{"compound": "Ge4As3P", "space_group": "I4mm", "method": "LDA", "volume [Å³ per atom]": 19}